Simulation summary

| formula | system | method | remark | result |
|---|---|---|---|---|
| Ga-site vacancy close to the interface of SiO2 on the polar Al0.25Ga0.75N faces | depth 5.8 Å into Al0.25Ga0.75N from interface 1 (metal-face Al0.25Ga0.75N(0001)/SiO2 interface), bonded to 4 N | TASK | one site in one model; the defect moves or rebonds away from this site; includes a wider rearrangement of the stack; not converged with the cell's size; an unsure charge correction; the same calculation in HSE06 missed its lab check | transition level above valence band of Al0.25Ga0.75N (+3/0) 0.25 eV |
| vacant Al site near the interface of Si3N4 on both polar faces of Al0.25Ga0.75N | 3.9 Å into Al0.25Ga0.75N from interface 2, N-face Al0.25Ga0.75N (000-1) / Si3N4, 4-fold N coordination | r2SCAN meta-GGA | one site in one model; a nearby site is lower; a lower state of another sort isn't counted; the defect moves or rebonds away from this site; not converged with the cell's size; the same calculation in HSE06 missed its lab check | transition level above valence band of Al0.25Ga0.75N (-2/-3) 1.93 eV |